Simulation summary

formula	space group	functional	remark	elastic stiffness constant C$_{11}$ [GPa]	elastic stiffness constant C$_{12}$ [GPa]	elastic stiffness constant C$_{44}$ [GPa]
Ti-Ni compound TiNi$_3$	Fm$\bar{3}$m	MACE-MPA-0 (machine-learned potential)	doubtful: the cell is unstable against strain in DFT	153.0	199.3	116.4